CsRbH2Cl4(100) slab (I422), film thickness 7.2 Å / HSE06 / theoretical band gap 6.5 eV